Calculated properties

Crystal; Space group; Theory; Calculated band gap [eV]
WV2; #227; r2SCAN; 0.00